DFT results

Compound  System  Theory  Remark  Result
Si(100)-(2×1):Cl with one Cl on each dimer atom  etch step (*Ge)2SiCl2 + HCl(g) → (*Ge)SiCl3 + *GeH (HCl breaking the Si-Ge back bond; once the site has reacted with 1 Cl2; Ge in place of two of the site's Si neighbours), 1.18 nm² slab cell  r2SCAN+rVV10  not checked against measurements; includes the strain of a crowded layer  binding energy of the reactant on the surface before reaction (negative if bound) -0.18 eV; reaction energy relative to the separated reactants -0.08 eV; reaction energy from the separated reactants to the product, at the best site found -1.03 eV
noncrystalline SiO₂ surface with 4.1 OH per 100 Å²  etch step (*O)3SiF + PF5(g) → (*O)2SiF2 + *OPF4 (PF5 breaking the Si-O back bond), fourfold-coordinated Si, initially 1.56 Å from F and 1.61/1.62/1.63 Å from its O neighbors, 1.61 Å bond dissociates, 1.45 nm² simulation cell  r2SCAN+rVV10  not checked against measurements; one patch of a glass that a learned potential made; one site of one small amorphous model; the surface is metastable, as it has a lower form  initial-state adsorption energy E_ad (negative for binding) -0.71 eV; product energy relative to the separated reactants -0.23 eV; reaction energy from separated reactants to product at the most favorable site found -1.83 eV
5-fold site on the ScF₃(100) surface  ligand transfer F* + Si(CH3)4 → CH3* + SiF(CH3)3, which hands CH3 to a top Sc atom (originally bonded to 5 F), 1.62 nm² slab cell  RPBE//r2SCAN+rVV10  not checked against measurements  binding energy of the reactant on the surface before reaction (negative if bound) -0.08 eV; E(adsorbed products) − E(separated reactants) 1.24 eV; energy of the separated products relative to the separated reactants, in the most stable surface configuration found 1.83 eV
otherwise H-passivated 4H-SiC(000-1) surface with bilayer-high steps  reaction SiH2Cl2(g) → SiHCl2* + H* (dissociative adsorption; SiHCl2 goes to the C atom and H to the Si atom) at an atom of a step's edge and a top atom bonded to it (bare Si and bare C), in-plane supercell area 2.62 nm²  HSE06-D3(BJ)//r2SCAN+rVV10  not checked against measurements  pre-reaction adsorption energy, negative when bound -0.61 eV; reaction energy from separated reactants to product -3.56 eV
hydroxyl-terminated β-Ga₂O₃(010), 5.8 terminal OH and 5.8 bridging OH per nm²  reaction O-H* + InEt3 → O-InEt2* + C2H6 (first ligand exchange), in-plane supercell area 1.37 nm²  HSE06-D3(BJ)//r2SCAN+rVV10  not checked against measurements  pre-reaction adsorption energy, negative when bound -1.28 eV; reaction energy after desorption of the gaseous product, relative to the separated reactants -2.20 eV; ΔE_rxn from the separated reactants to the separated products, at the most favourable site found -2.49 eV; reaction energy excluding product desorption (separated reactants to adsorbed products) -2.28 eV; desorption energy of the gas-phase product 0.09 eV
hydroxylated monoclinic HfO2(-111), with 2.3 terminal OH and 2.3 bridging OH per nm²  reaction O-H* + HfCp(NMe2)3 → O-Hf(C5H5)(NMe2)2* + HNMe2 (first ligand exchange), 1.31 nm² cell  r2SCAN+rVV10  not checked against measurements  pre-reaction adsorption energy, negative when bound -1.33 eV; ΔE_rxn from the separated reactants to the separated products, at the most favourable site found -3.12 eV
otherwise H-terminated Ge(110)  reaction SiH2Cl2(g) → SiH2Cl* + Cl* (dissociative adsorption) at two bonded surface atoms (bare Ge and bare Ge), in-plane supercell area 1.36 nm²  r2SCAN+rVV10  not checked against measurements  pre-reaction adsorption energy, negative when bound -0.36 eV; reaction energy from separated reactants to product -1.58 eV
chlorine-terminated Si(001)-2×1 surface  reaction GeH4(g) + Cl* → H* + GeH3Cl(g) (exchange with a surface group; the two bonds swap partners) at a surface Ge atom next to Ge, in-plane supercell area 2.36 nm²  HSE06-D3(BJ)//r2SCAN+rVV10  not checked against measurements  pre-reaction adsorption energy, negative when bound -0.19 eV; reaction energy after desorption of the gaseous product, relative to the separated reactants 0.03 eV; reaction energy excluding product desorption (separated reactants to adsorbed products) -0.02 eV; desorption energy of the gas-phase product 0.05 eV
bare β-Si3N4(0001)  reaction Si2Cl6 → SiCl3* + SiCl3* (dissociative adsorption; SiCl3 = trichlorosilyl), A_cell = 1.50 nm²  HSE06-D3(BJ)//r2SCAN+rVV10  not checked against measurements  reactant E_ad (negative for exothermic adsorption) -4.06 eV; reaction energy (from the separated reactants to the product, at the best site found) -4.00 eV
clean GaAs(001)-c(4×4)β  reaction H2O(g) → OH* + H* (dissociative adsorption) at the two atoms of one dimer (bare As and bare As), the dimer is the middle one of its block, 1.28 nm² cell  rev-vdW-DF2//r2SCAN+rVV10  not checked against measurements  pre-reaction adsorption energy, negative when bound -0.23 eV; reaction energy from separated reactants to product 1.22 eV